First-principles data

monoclinic AlCdCuSe₃ (Cm) was studied in HSE06, where its calculated minimum direct energy gap equals 1.389 eV.